Calculated properties

compound; space group; system; method; remark; result
SrPb2SnTe4; P4/mmm; +0.75% [110]/[001] shear strain; r2SCAN; -; "⟨d_NN⟩ 3.238 angstrom; shortest Sn–neighbor distance in the first coordination shell 3.205 angstrom; longest center-to-vertex distance in the Sn coordination polyhedron 3.268 angstrom"
TaNi4; I4/m; -; MACE-MPA-0 (machine-learned potential); -; average volume per atom 12.1 Å3/atom
Sc4FeZnAlGa; R3m; -; PET-OMat-S (machine-learned potential); without LO-TO splitting; highest phonon wavenumber at q = 0 (without LO–TO splitting) 307 cm-1
Al2ZnN; Cmcm; -; PBEsol; -; formation energy -0.39 eV atom⁻¹
LaGe3; P63/mmc; -; PET-OMat-S (machine-learned potential); -; bulk modulus K 56 GPa
Hf2VSe3Te3; P3m1; -; SevenNet-l3i5 (machine-learned potential); doubtful: it includes the strain energy of another functional's geometry; formation energy -0.85 eV atom⁻¹
Cu2Al3; P-3m1; -; PBEsol+D3; -; mean density of states in a window of roughly ±0.2 eV centred on E_F 0.257 states/eV per atom
TaAu5; P4/mmm; +0.75% uniaxial strain along [100]; r2SCAN; -; computed bandgap energy 0.00 eV